Task: estimate the PET-OMat-S (machine-learned potential) result for NiCu5Al4 in Cm.
Answer: shear modulus (Hill average) 50.50 GPa, Young's modulus (Hill average) 132.9 GPa, Poisson's ratio (Hill average) 0.316, longitudinal speed of sound in a polycrystal 5.593 km/s, transverse speed of sound in a polycrystal 2.903 km/s and elastic Debye temperature 407.0 K

Q: What does GAM give for a (100) film of In8Al (about 10 Å thick, with Ga for the outermost In)?
A: The work function is 3.79 eV.

Q: What does DFT (r2SCAN) give for a Ti3IrO(110) slab in Cmcm (5.7 Å thick film) (remark: doubtful: the cells may differ in a second way, such as a distortion that only some of them made, so their differences needn't come from the stated change)?
A: The work function is 2.95 eV.

Q: What does hybrid DFT (HSE06) give for neutral silver on the gold site (AgAu) (site 3 of 4) in Au9AgIn2 in P4/mmm (24-atom cell, chemical potentials of the pure elements) (remark: doubtful: it includes the strain energy of another functional's geometry)?
A: The formation energy is -0.02 eV.